Calculated properties

1. zinc-blende GaAs, Ga_{As}–Be_{Ga} center, charge +1, atom: Be with 3 As at 2.21 to 2.22 Å and 1 Ga at 2.79 Å, part of the defect: HSE06 ΔSCF on r²SCAN geometries (remark: such values missed their lab check, which had only other elements; the ground state's spin is unsure; one k-point can split like atoms by about 0.3 eV) Be 1s core-level shift with respect to Be_Ga in the -1 charge state 0.78 eV
2. isolated F adatom on a freestanding 2H-phase WSe2 monolayer biaxially stretched by 4%: HSE06 (remark: not checked against measurements) E_form (neutral, from F2 gas) -0.47 eV
3. bare zinc-blende ZnS(110), etch step *ZnF + HF(g) → *ZnF-F + H (on 1 S) (HF splitting its H-F bond; once the site has reacted with 1 HF), 1.22 nm² cell: rev-vdW-DF2//r²SCAN+rVV10 (remark: not checked against measurements; a barrierless path may exist; a higher saddle may lie on the way; the saddle covers only a later part of the step; the saddle covers only part of the step) Eb,rev 0.27 eV
4. monoclinic HfO2 (space group P21/c), Mg on Hf's site, charge +1, 1 unpaired electron, no free-carrier scattering, 1e20 defects/cm³: PBEsol (partly with r²SCAN force constants) + T-matrix and Boltzmann transport (remark: the same calculation in r2SCAN missed its lab check on dopants that give free carriers; leaves out scattering by the defect's spin or reorientation; the host's anharmonic force constants fit less well than usual; rough, as a distortion around the defect is nearly unstable) average inverse relaxation time for phonon-defect scattering at 1.5 THz (mass term only) 0.79 ns⁻¹, average inverse relaxation time for phonon-defect scattering at 2 THz (mass term only) 2.4 ns⁻¹, average inverse relaxation time for phonon-defect scattering at 3 THz (mass term only) 13 ns⁻¹, average inverse relaxation time for phonon-defect scattering at 4 THz (mass term only) 38 ns⁻¹, average inverse relaxation time for phonon-defect scattering at 6 THz (mass term only) 51 ns⁻¹, average inverse relaxation time for phonon-defect scattering at 8 THz (mass term only) 19 ns⁻¹